According to HSE06 with spin–orbit coupling, mobile holes (h⁺) in Cu3Mg2SbO6 [R-3c] has a Seebeck coefficient (1e+18 cm⁻³ doping, 300 K) of 722 μV K⁻¹, a Seebeck coefficient (1e+19 cm⁻³ doping, 300 K) of 524 μV K⁻¹, a Seebeck coefficient (1e+20 cm⁻³ doping, 300 K) of 329 μV K⁻¹ and a Seebeck coefficient (1e+21 cm⁻³ doping, 300 K) of 164 μV K⁻¹.

According to DFT (r2SCAN), SrRh2Ge2 [I4/mmm] (remark: without LO-TO splitting) has a top zone-centre optical mode of 258 cm^-1.